Computed values

Crystal; Symmetry; Case; Functional; Remark; E_surf [J/m2]
SrCa8Bi6; R-3; (0001) slab, d_slab = 14.5 Å; GGA-PBEsol; -; 0.44
CrCo3; P63/mmc; (0001) slab, d_slab = 7.8 Å; LDA; doubtful: it includes the strain energy of another functional's geometry; 3.26
TiNb2Mo6; P-1; (001) slab, d_slab = 15.1 Å; LDA; doubtful: it includes the strain energy of another functional's geometry; 3.36
HfMn4P2; P42/mnm; (001) surface, 9.0 Å film; GGA-PBEsol; -; 3.07
VCr2; I4/mmm; (001) slab, d_slab = 17.2 Å; PET-OMat-S (machine-learned potential); -; 3.45
NbVO5; P4/nmm; (100) slab, d_slab = 13.5 Å; PBEsol+U; doubtful: it includes the strain energy of another functional's geometry; 0.69
V2Mo3Cr4; P-3m1; (10-10) slab, d_slab = 14.5 Å; HSEsol; doubtful: it includes the strain energy of another functional's geometry; 3.70
Mg2CdZnSe4; P3m1; (11-20) surface, 6.3 Å film; r²SCAN; -; 0.43
PdAu3Al; C2/m; (110) slab, d_slab = 11.4 Å; r²SCAN; -; 1.21
Bi3AsTe3; P21/m; (010) slab, d_slab = 4.3 Å; r²SCAN; doubtful: it includes the strain energy of another functional's geometry; 0.19
TiPd; P21/m; (010) surface, 9.0 Å film; EAM (force field); doubtful; 1.39
BeTl2SiTe4; I-42m; (100) slab, d_slab = 8.3 Å; HSE; -; 0.13